Within G0W0 with spin-orbit coupling, tetragonal SnCd2GeP4 (I-4, no. 82) is found to have a calculated band-gap energy of 1.4 eV.
Cu2ZnSnTe3Se (Cm) was studied in DFT-r2SCAN, where its calculated band-gap energy equals 0.0 eV.
cubic Nb (Pm-3n, no. 223) was studied in DFT-r2SCAN, where its calculated band-gap energy equals 0.0 eV. In experiments on Nb (Im-3m), the band gap is 0 eV (a metal, no gap).
Within DD-r2SCANH with spin-orbit coupling, monoclinic IrAgS2 (P21/m, no. 11) is found to have a calculated band-gap energy of 1.6 eV.
Within DD-r2SCANH, Li3BN2 (P42/mnm) is found to have a calculated band-gap energy of 5.9 eV.
SrAu2O4 (I41/a) was studied in G0W0 with spin-orbit coupling, where its calculated band-gap energy equals 3.2 eV.
tetragonal MoHf7Ba16O32 (P4/mmm, no. 123) was studied in PBE0, where its calculated band-gap energy equals 2.6 eV.
MgNbPt2 (I4/mmm) was studied in DFT-r2SCAN, where its calculated band-gap energy equals 0.0 eV.
Within DFT-HSE06, orthorhombic AlCdON (Pca21, no. 29) is found to have a calculated band-gap energy of 2.4 eV.
Within DFT-HSE06, Cu2BeSnS4 (I-4) is found to have a calculated band-gap energy of 1.8 eV.
Within DFT-r2SCAN, ZrSbSe (Immm) is found to have a calculated band-gap energy of 0.0 eV.
Within DFT-HSE06, monoclinic PbBaOTe (C2/m, no. 12) is found to have a calculated band-gap energy of 2.2 eV.